compound  system  theory  remark  E_TS relative to the separated reactants [eV]  transition-state energy relative to the adsorbed state [eV]  ΔE, separated reactants → adsorbed products [eV]  net reaction energy with reactants and products at infinite separation [eV]
amorphous SiO2 with 4.1×10¹⁴ OH/cm²  reaction O-[C3H9Si]* + HfCl4 → O-HfCl3* + [C3H9Si]Cl at a full inhibitor layer of (dimethylamino)trimethylsilane (bound by SiMe3(NMe2) + H* → SiC3H9* + C2H7N; 2.8 per nm²), less one molecule per cell,, 1.45 nm² periodic slab model  HSE06-D3(BJ)//r²SCAN+rVV10  not checked against measurements; one patch of a glass that a learned potential made; the slab has a lower form  0.71  1.66  -0.81  -0.25